First-principles data

HSE06-D3(BJ)//r2SCAN+rVV10 gives the reaction Al(CF3COO)* + CF3COOH(g) → Al(CF3COO)2* + H* (on O) at a top Al atom (originally bonded to 3 O) on bare α-Al2O3(0001) (1.37 nm² cell) (remark: not checked against measurements; a state may be metastable) a reaction energy of the ligand's uptake of -3.06 eV.

r2SCAN+rVV10 gives a Xe atom (no bond to the surface) of reacted XeF2 (split into Xe (with no bond to the surface) and 2 × F (on Si)) on bare CoSi2(111), ending in a Si-Co-Si trilayer (coverage 0.91 per nm²) (remark: other products may be lower) a Δz above the uppermost heavy atom of the adsorbate-free surface of 3.5 Å.